r2SCAN meta-GGA predicts that S diffusion along the coincidence interface of Cu(111) with N-terminated wurtzite AlN(000-1) (matched at 13:9 surface cells, rotated by 13.9°, AlN strained by -2.2% and -2.2%) (remark: this method missed its lab check; an idealized interface; the cell's two interfaces act on each other across the thin layer) has a migration barrier of the S_Cu–V_Cu complex in the [-101] direction of 1.19 eV, a migration barrier of the S_Cu–V_Cu complex in the [1-21] direction of 1.19 eV, an energy barrier for S interstitial or interstitialcy migration along [-101] of 0.57 eV and an energy barrier for S interstitial or interstitialcy migration along [1-21] of 0.57 eV.